With r2SCAN, we obtain for the point defect F_i in ordered Mg0.125Zn0.875Se [F-43m, #216] (alloy with an ordered atomic arrangement) a distance between F and its nearest neighbor Mg in the +1 charge state of 1.94 angstrom.